Computed values

rVV10 run on Ge2S3Se (Pm), with the lattice vectors of Hf2S3Se finished: frequency of the lowest Γ-point optical mode (negative values denote imaginary frequencies) = 71.41 cm-1
HSE12s run on GeSiC (P-3m1) finished: frequency of the lowest Γ-point optical mode (negative values denote imaginary frequencies) = 107.6 cm-1
r2SCAN+rVV10 run on ZrRuBr6 (P31m) finished: frequency of the lowest Γ-point optical mode (negative values denote imaginary frequencies) = 46.97 cm-1
DFT (PBEsol) run on Sc2Ru4BCSi2 (Amm2), with the lattice vectors of Sc2Co4BCSi2 finished: frequency of the lowest Γ-point optical mode (negative values denote imaginary frequencies) = 87.71 cm-1
PET-OMAD-S (machine-learned potential) run on NbW3 (Immm), at 8 GPa finished: frequency of the lowest Γ-point optical mode (negative values denote imaginary frequencies) = 146.7 cm-1
DFT (PBEsol) run on Pb5SnS4Se2 (P-3m1) finished: frequency of the lowest Γ-point optical mode (negative values denote imaginary frequencies) = 24.57 cm-1
PET-MAD-S 1.6 (machine-learned potential) run on ZnSn2C3N6 (C2/m), at 16 GPa finished: frequency of the lowest Γ-point optical mode (negative values denote imaginary frequencies) = -169.6 cm-1
HSE06 hybrid DFT run on GdCuOSe (P4/nmm), uniaxial strain ∥ [100]: +1.5% finished: frequency of the lowest Γ-point optical mode (negative values denote imaginary frequencies) = 50.74 cm-1
vdW-DF-C09 run on MgYZn2Pb (I-4m2) finished: frequency of the lowest Γ-point optical mode (negative values denote imaginary frequencies) = 62.58 cm-1
HSE06 hybrid DFT run on β-tungsten monoboride (Cmcm), uniaxial strain ∥ [001]: +0.5% finished: frequency of the lowest Γ-point optical mode (negative values denote imaginary frequencies) = 161.6 cm-1
r2SCAN+D3(BJ)-ATM run on Li5PS (P4/mmm), uniaxial strain ∥ [001]: +1.6% finished: frequency of the lowest Γ-point optical mode (negative values denote imaginary frequencies) = 175.2 cm-1, mean clamped-ion dielectric constant = 5.189, directionally averaged long-wavelength refractive index = 2.278, Δn (n_e − n_o) = -0.007
PET-OMAD-S (machine-learned potential) run on RbSnSb (P3m1) finished: frequency of the lowest Γ-point optical mode (negative values denote imaginary frequencies) = 67.91 cm-1